Calculated properties

Q: What does r2SCAN-D4/SMD//B3LYP-D4 with no outer waters give for the ligand substitution [Zr(OH)2(H2O)6]²⁺ + C2H6O2 ⇄ [Zr(C2H5O2)(OH)(H2O)5]²⁺ + 2 H2O in aqueous medium (ligand, in any protonation state: ethylene glycol) (remark: not checked against measurements, and ωB97M-V/SMD's mean absolute error on binding constants is 9.3 log units)?
A: The log10(K_eq) at T = 25 °C is 1.9.

Q: What does r2SCAN-D4/SMD//B3LYP-D4 with 12 explicit outer waters give for the formation of [RuO(SO4)(H2O)4] from [Ru(OH)4(H2O)2], HSO4⁻ and H⁺ in aqueous solution with release of H2O (ligand, in any protonation state: sulfate) (remark: not checked against measurements, and ωB97M-V/SMD's mean absolute error on binding constants is 2.5 log units)?
A: The log10(K_eq) at T = 25 °C is -0.6.

Task: estimate the ωB97M-V/SMD//B3LYP-D4 with no outer waters result for the aqueous equilibrium [Ge(OH)6]²⁻ + C7H6O3 ⇌ [Ge(C7H4O3)(OH)4]²⁻ + 2 H2O (ligand, in any protonation state: salicylate) (remark: not checked against measurements, and ωB97M-V/SMD's mean absolute error on binding constants is 9.3 log units).
Answer: log10(K_eq) at T = 25 °C 13.7 and standard Gibbs free energy of reaction at 25 °C -77.9 kJ/mol

Q: What does ωB97M-V/SMD//B3LYP-D4 with no outer waters give for the aqueous equilibrium [NbO(H3SiO4)(OH)2(H2O)2] + H4SiO4 ⇌ [NbO(H3SiO4)2(OH)(H2O)2] + H2O (ligand, in any protonation state: silicate) (remark: not checked against measurements, and ωB97M-V/SMD's mean absolute error on binding constants is 9.3 log units)?
A: The log10(K_eq) at T = 25 °C is 1.9 and the standard Gibbs free energy of reaction at 25 °C is -10.6 kJ/mol.

Q: What does ωB97M-V/C-PCM//B3LYP-D4 with no outer waters give for the formation of [Zr(C3H7NO2)(OH)4(H2O)] and H2O from [Zr(OH)4(H2O)2] and C3H7NO2 in aqueous solution (ligand, in any protonation state: β-alaninate) (remark: not checked against measurements, and ωB97M-V/SMD's mean absolute error on binding constants is 9.3 log units)?
A: The log10(K_eq) at T = 25 °C is 5.1.

Q: What does r2SCAN-D4/SMD//B3LYP-D4 with no outer waters give for the aqueous-phase ligand substitution step [WO3(C2H4NO2)(OH)]²⁻ + C2H5NO2 ⇄ [WO3(C2H4NO2)2]²⁻ + H2O (ligand, in any protonation state: glycinate) (remark: not checked against measurements, and ωB97M-V/SMD's mean absolute error on binding constants is 9.3 log units)?
A: The log10(K_eq) at T = 25 °C is 2.3.

Q: What does ωB97M-V/SMD//B3LYP-D4 with 12 explicit outer waters give for the formation of [Te(C3H3O4)(OH)3(H2O)] and H2O from [TeO(OH)2(H2O)2] and C3H4O4 in aqueous solution (ligand, in any protonation state: malonate) (remark: not checked against measurements, and ωB97M-V/SMD's mean absolute error on binding constants is 2.5 log units)?
A: The log10(K_eq) at T = 25 °C is 2.6 and the standard Gibbs free energy of reaction at 25 °C is -14.8 kJ/mol.

Task: estimate the r2SCAN-D4/SMD//B3LYP-D4 with 12 explicit outer waters result for the equilibrium in water between reactants [VO2(OH)2]⁻ + C6H8O7 and products [VO(C6H5O7)(OH)(H2O)]⁻ + H2O (ligand, in any protonation state: citrate) (remark: not checked against measurements, and ωB97M-V/SMD's mean absolute error on binding constants is 2.5 log units).
Answer: log10(K_eq) at T = 25 °C 1.0

Task: estimate the DLPNO-CCSD(T)/CBS//B3LYP-D4 plus ωB97M-V/SMD solvation with no outer waters result for [Ge(C2O4)(OH)4]2- + C2H2O4 = [Ge(C2O4)2(OH)2]2- + 2 H2O (aqueous) (ligand, in any protonation state: oxalate) (remark: not checked against measurements, and ωB97M-V/SMD's mean absolute error on binding constants is 9.3 log units).
Answer: log10(K_eq) at T = 25 °C 17.8

Q: What does LC-ωPBE-D3(BJ)/SMD//B3LYP-D4 with no outer waters give for the aqueous equilibrium [TeO(OH)2(H2O)] + H4SiO4 ⇌ [Te(H3SiO4)(OH)3] + H2O (ligand, in any protonation state: silicate) (remark: not checked against measurements, and ωB97M-V/SMD's mean absolute error on binding constants is 9.3 log units)?
A: The log10(K_eq) at T = 25 °C is 1.0.

Task: estimate the LC-ωPBE-D3(BJ)/SMD//B3LYP-D4 with no outer waters result for complex formation in water (H3PO4 + [Ge(HPO4)(OH)4]²⁻ → [Ge(HPO4)(H2PO4)(OH)3(H2O)]²⁻) (ligand, in any protonation state: phosphate) (remark: not checked against measurements, and ωB97M-V/SMD's mean absolute error on binding constants is 9.3 log units).
Answer: log10(K_eq) at T = 25 °C 7.1

Task: estimate the ωB97M-V/C-PCM//B3LYP-D4 with no outer waters result for the reaction [Hf(OH)4(H2O)2] + C6H15NO3 ⇌ [Hf(C6H12NO3)(OH)(H2O)2] + 3 H2O in aqueous solution (ligand, in any protonation state: triethanolamine) (remark: not checked against measurements, and ωB97M-V/SMD's mean absolute error on binding constants is 9.3 log units).
Answer: log10(K_eq) at T = 25 °C 9.8

Q: What does PBE0-D3(BJ)/SMD//B3LYP-D4 with no outer waters give for the reaction [TiO(H3PO4)(H2O)4]²⁺ + H3PO4 ⇌ [Ti(H2PO4)(H3PO4)(OH)(H2O)3]²⁺ + H2O in aqueous solution (ligand, in any protonation state: phosphate) (remark: not checked against measurements, and ωB97M-V/SMD's mean absolute error on binding constants is 9.3 log units)?
A: The log10(K_eq) at T = 25 °C is 5.5.

Q: What does r2SCAN-D4/SMD//B3LYP-D4 with no outer waters give for the reaction [TaO(OH)3(H2O)2] + C6H13NO4 ⇌ [Ta(C6H10NO4)(OH)2(H2O)] + 3 H2O in aqueous solution (ligand, in any protonation state: bicinate) (remark: not checked against measurements, and ωB97M-V/SMD's mean absolute error on binding constants is 9.3 log units)?
A: The log10(K_eq) at T = 25 °C is 10.1.

Task: estimate the ωB97M-V/SMD//B3LYP-D4 with 12 explicit outer waters result for the equilibrium in water between reactants [Te(C3H2O4)(OH)5]⁻ + C3H4O4 and products [TeO(C3H3O4)2(OH)3]⁻ + H2O (ligand, in any protonation state: malonate) (remark: not checked against measurements, and ωB97M-V/SMD's mean absolute error on binding constants is 2.5 log units).
Answer: log10(K_eq) at T = 25 °C -3.7 and standard Gibbs free energy of reaction at 25 °C 21.4 kJ/mol

Task: estimate the PBE0-D3(BJ)/SMD//B3LYP-D4 with 12 explicit outer waters result for aqueous [Sb(OH)6]⁻ + C6H8O7 ⇌ [Sb(C6H5O7)(OH)3]⁻ + 3 H2O (ligand, in any protonation state: citrate) (remark: not checked against measurements, and ωB97M-V/SMD's mean absolute error on binding constants is 2.5 log units).
Answer: log10(K_eq) at T = 25 °C 9.2

Task: estimate the DLPNO-CCSD(T)/CBS//B3LYP-D4 plus ωB97M-V/SMD solvation with no outer waters result for [Hf(OH)6]2- + C3H6O3 = [Hf(C3H4O3)(OH)4]2- + 2 H2O (aqueous) (ligand, in any protonation state: L-lactate) (remark: not checked against measurements, and ωB97M-V/SMD's mean absolute error on binding constants is 9.3 log units).
Answer: log10(K_eq) at T = 25 °C 14.9

Task: estimate the PBE0-D3(BJ)/SMD//B3LYP-D4 with no outer waters result for the aqueous equilibrium [Mo(OH)4(H2O)2] + C3H4O4 ⇌ [MoO(C3H2O4)(H2O)3] + 2 H2O (ligand, in any protonation state: malonate) (remark: not checked against measurements, and ωB97M-V/SMD's mean absolute error on binding constants is 9.3 log units).
Answer: log10(K_eq) at T = 25 °C 8.4

Task: estimate the ωB97M-V/SMD//B3LYP-D4 with no outer waters result for the ligand substitution [TiO(H2O)5]²⁺ + C6H6O3 ⇄ [Ti(C6H5O3)(OH)(H2O)3]²⁺ + 2 H2O in aqueous medium (ligand, in any protonation state: maltolate) (remark: not checked against measurements, and ωB97M-V/SMD's mean absolute error on binding constants is 9.3 log units).
Answer: log10(K_eq) at T = 25 °C 3.2 and standard Gibbs free energy of reaction at 25 °C -18.3 kJ/mol

Task: estimate the ωB97M-V/SMD//B3LYP-D4 with no outer waters result for the reaction [TaO(OH)3(H2O)2] + C7H6O3 ⇌ [Ta(C7H4O3)(OH)3(H2O)] + 2 H2O in aqueous solution (ligand, in any protonation state: salicylate) (remark: not checked against measurements, and ωB97M-V/SMD's mean absolute error on binding constants is 9.3 log units).
Answer: log10(K_eq) at T = 25 °C 8.4 and standard Gibbs free energy of reaction at 25 °C -47.9 kJ/mol

Task: estimate the DLPNO-CCSD(T)/CBS//B3LYP-D4 plus ωB97M-V/SMD solvation with no outer waters result for the aqueous equilibrium [Hf(OH)4(H2O)2] + C6H6O ⇌ [Hf(C6H5O)(OH)3(H2O)2] + H2O (ligand, in any protonation state: phenolate) (remark: not checked against measurements, and ωB97M-V/SMD's mean absolute error on binding constants is 9.3 log units).
Answer: log10(K_eq) at T = 25 °C 1.3